Calculated properties

compound  symmetry  functional  remark  E_f [eV atom⁻¹]
CrCo₃  Pm-3m, cubic  BEEF-vdW  -  0.11
SrIrIn₂  Cmcm, orthorhombic  DFT (PBEsol)  -  -0.42
Ti₄InSn  P-6m2, hexagonal  LAK  -  -0.19
Y₃MoO₆  R-3, rhombohedral  DFT (LDA)  doubtful: it includes the strain energy of another functional's geometry  -3.44
Sr₂Al₃GaSe₈  Pm, monoclinic  hybrid DFT (HSE06)  -  -1.38
AuIF₆  R-3, rhombohedral  hybrid DFT (HSE06)  doubtful: it includes the strain energy of another functional's geometry  -1.17
Zr₂CoNiSi₂  R-3m, rhombohedral  RPA@r2SCAN  -  -0.24
LaNi₃PtGa₆  Amm2, orthorhombic  SevenNet-0 (machine-learned potential)  -  -0.58